1. AgAu(0001) surface [P3̄m1, No. 164], thickness t = 9.5 Å: MACE-MPA-0 (machine-learned potential) specific surface energy 0.52 J m-2